Simulation summary

* TiSe2 (space group #12): HSE06 hybrid DFT average distance from the Se site to its first coordination shell 2.508 Å